{"compound": "decomposition of chemisorbed or physisorbed ScCl₃ to surface-bound ScCl₂ and Cl on Al/Sc-terminated Al₃Sc(111)", "method": "harmonic transition-state theory on r²SCAN+rVV10//rev-vdW-DF2", "remark": "the same calculation in rev-vdW-DF2 missed its lab check on barriers", "log10(k_1/s⁻¹), forward step, T = 200 °C": 4.9, "log10(k_1/s⁻¹), forward step, T = 300 °C": 6.2, "log10(k_1/s⁻¹), forward step, T = 400 °C": 7.2, "300 °C reverse rate constant per site at unit coverages, log10(k/s⁻¹)": 11.9, "log10 of the reactive sticking coefficient at 300 °C": 0.0}
{"compound": "bixbyite Y₂O₃", "system": "hydrogen at an interstitial site (Hᵢ), q = -1", "method": "r2SCAN meta-GGA", "average net Bader charge of 4 yttrium atoms at a distance of 2.3 Å from the defect centre [e]": 2.19, "average net Bader charge of 3 oxygen atoms at a distance of 2.5 Å from the defect centre [e]": -1.45, "average net Bader charge of 3 oxygen atoms at a distance of 2.6 Å from the defect centre [e]": -1.45, "average net Bader charge of 3 oxygen atoms at a distance of 3.7 Å from the defect centre [e]": -1.47, "average net Bader charge of 2 oxygen atoms at a distance of 4.1 Å from the defect centre [e]": -1.47, "average net Bader charge of 3 yttrium atoms at a distance of 4.4 Å from the defect centre [e]": 2.20}
{"compound": "wz-AlN with a cation-site La concentration of 16.7%", "system": "(0001) film, +1% epitaxial strain, one Al₄₀La₈N₄₈ SQS supercell, single-domain state", "method": "DFT-LDA", "remark": "the same calculation in r2SCAN+rVV10 missed its lab check", "effective piezoelectric coefficient d33,f of a clamped film along the film normal [pm/V]": 5.46}
{"compound": "TiAlN2", "space_group": "I41/amd", "system": "Pt migration by the interstitial mechanism, an ordered alloy", "method": "r2SCAN meta-GGA", "remark": "not checked against measurements", "migration energy along [100] [eV]": 2.13, "activation energy for migration in three dimensions [eV]": 2.51, "E_sol of Pt at the highest saddle point (μ_Pt = E_bulk) [eV]": 11.68}
{"compound": "clean Mo(110) surface", "system": "C atom (bonded to 3 H and Ga, and to Mo of the surface; one of 3 alike) of intact adsorbed GaMe3, coverage = 0.89/nm2", "method": "r²SCAN ΔSCF on r²SCAN+rVV10 geometries", "remark": "not checked against measurements; at best metastable, as a reacted form is lower", "ΔE_B(C 1s) relative to gas-phase TMGa (C bound to 3 H and Ga), with Φ of the adsorbate-free surface added to the adsorbate's E_B [eV]": -1.38, "initial-state part of the C 1s shift (relative to C bonded to 3 H and Ga in gaseous GaMe3, after adding the adsorbate-free surface's work function) [eV]": 1.43, "final-state (screening) part of the C 1s shift (relative to C bonded to 3 H and Ga in gaseous GaMe3, after adding the adsorbate-free surface's work function) [eV]": -2.81}
{"compound": "interstitial F in amorphous Ga-Zn oxide (Ga:Zn = 1:1)", "system": "charge -1, as a fluoride ion, with F bonded to Zn at 1.97 Å, Ga at 2.05 Å, Zn at 2.43 Å", "method": "r2SCAN meta-GGA", "remark": "a learned potential made the glass", "harmonic frequency of the defect's highest localized mode with the host clamped [cm^-1]": 379, "net Bader charge of that fluorine atom [e]": -0.80}
{"compound": "gaseous tris(diethylamido)gallium (Ga(NEt2)3)", "system": "C atom (bonded to 3 H and C; one of 6 alike), free molecule", "method": "r²SCAN+rVV10", "C–H bond length [angstrom]": 1.09, "C–C bond length [angstrom]": 1.53}
{"compound": "Ti-doped polar orthorhombic ZrO₂ (Pca2₁) with Ti on 6.25% of cation sites", "system": "film constrained in plane to the (001) net of the polar phase, biaxially strained by +3%, own lowest-energy orientation, alloy modeled by one Zr₃₀Ti₂O₆₄ SQS", "method": "DFT-LDA", "remark": "not checked against measurements", "pseudocubic lattice parameter, shortest axis [angstrom]": 4.904, "pseudocubic lattice parameter b_pc, with a_pc ≤ b_pc ≤ c_pc [angstrom]": 5.145, "long-axis lattice parameter of the pseudocubic cell [angstrom]": 5.357}
{"compound": "single gas-phase pair of neutral Sn and Au atoms", "system": "pair energy minus the sum of the isolated-atom energies, lowest state found", "method": "scalar-relativistic r²SCAN", "remark": "not checked against measurements", "interatomic potential energy U(r) at r = 0.4 Å [eV]": 8580.8, "interatomic potential energy U(r) at r = 0.45 Å [eV]": 5981.7, "interatomic potential energy U(r) at r = 0.5 Å [eV]": 4316.3, "interatomic potential energy U(r) at r = 0.6 Å [eV]": 2410.0, "interatomic potential energy U(r) at r = 0.7 Å [eV]": 1391.7, "interatomic potential energy U(r) at r = 0.8 Å [eV]": 826.0}
{"compound": "perovskite-phase SrSnO₃", "system": "epitaxial (001) film, in-plane biaxial strain of +1%, orthorhombic Pnma, pseudocubic cell with a ≤ b", "method": "GGA-PBEsol", "remark": "the same calculation in PBEsol on the r2SCAN+rVV10 structure missed its lab check", "ε_∞,aa": 4.57, "b-axis optical permittivity": 4.57, "high-frequency dielectric constant along c": 4.51}
{"compound": "wz-Al₀.₆₇Sc₀.₃₃N with a cation-site Lu concentration of 12.5%", "system": "zero stress, one Al₂₆Sc₁₆Lu₆N₄₈ special quasirandom structure (SQS), single-domain", "method": "r²SCAN+rVV10", "remark": "not checked against measurements", "elastic tensor component C11 [GPa]": 278, "elastic tensor component C12 [GPa]": 154, "elastic tensor component C13 [GPa]": 135, "elastic tensor component C33 [GPa]": 172, "elastic tensor component C44 [GPa]": 104}
{"compound": "clean W(110) surface", "system": "Mo(C6H6)2 adsorbed on a full inhibitor layer of butanethiol (bound by BuSH → C4H9* + S* + ½ H2; 2.7 per nm²), less one molecule per cell,, surface cell area 1.48 nm², p = 10 Pa", "method": "transition-state theory on optB88-vdW//r²SCAN+rVV10", "remark": "not checked against measurements; a structure isn't fully relaxed; the inhibitors move aside, over an unknown barrier; with estimated vibrations", "log10 θ_eq of the intact molecule at 250 °C, neglecting reactions": 0.0}
{"compound": "Si(001)-(2×1):H surface with SB steps of the nonrebonded type, bare only at the reaction site", "system": "reaction SiH2Cl* + H* → SiH2* + HCl(g) (elimination from an adsorbed fragment; the group's Cl leaves with the other site's H) at two neighbouring atoms of a step's edge (Si-SiH2Cl and Si-H), surface supercell of 4.73 nm²", "method": "HSE06-D3(BJ)//r²SCAN+rVV10 with a ωB97M-V cluster correction", "remark": "not checked against measurements; the path's product lies well above the lowest", "reaction energy including product desorption [eV]": 3.65, "reaction energy to the adsorbed products, before desorption [eV]": 3.27, "energy needed to release the adsorbed product into the gas phase [eV]": 0.38}
{"compound": "gas-phase dissociation Ta(NtBu)(NEt2)2⁺ (rearranged) → Ta(NtBu)(NEt2)⁺ (rearranged) + NEt2", "method": "ωB97M-V//ωB97X-D3(BJ)", "remark": "not checked against measurements", "energy of dissociation at 0 K [eV]": 4.14}
{"compound": "ZnO", "system": "oxygen divacancy (V_{O}–V_{O}), spin state with total moment 1 μB for defect charge +1 and 0 μB for defect charge 0", "method": "HSE06 + one-dimensional multiphonon theory", "remark": "one charge is never the lowest (negative U); the pair isn't bound at some charges; near or past the s-wave limit, so it only shows fast capture; such values missed their lab check badly, and real capture can be far faster", "direct non-radiative multiphonon capture cross-section for electrons at 300 K, defect initially in charge state +1 [cm²]": 6.3e-13, "direct non-radiative multiphonon capture cross-section for electrons at 150 K, defect initially in charge state +1 [cm²]": 1.6e-12, "direct non-radiative multiphonon capture cross-section for electrons at 450 K, defect initially in charge state +1 [cm²]": 3.6e-13, "C_n (300 K, direct multiphonon capture, defect charge q = +1 before capture) [cm³/s]": 1.5e-05, "local Arrhenius activation energy of the electron-capture cross-section σ_n at about 300 K, trap charge +1 before capture [eV]": -0.04}
{"compound": "a-InZnO (In:Zn = 1:5)", "system": "O atom (neighbours Zn at 1.89 Å (which has 3 O), Zn at 1.91 Å (4 O), In at 2.03 Å (4 O); 3.22 Å from the defect) at an O vacancy (charge +1; the missing O was bonded to 1 In and 3 Zn; nearest metals Zn at 1.3 Å, Zn at 1.7 Å, Zn at 2.3 Å, In at 2.6 Å and Zn at 3.3 Å)", "method": "HSE06 on r²SCAN geometries", "remark": "a learned potential made the glass; it may ionize in a larger cell; this form is never the stable one in HSE06", "s-orbital spin population in the atom's PAW sphere [electrons]": 0.003, "p contribution to the atom's net spin in its projector augmented-wave (PAW) sphere [electrons]": 0.035}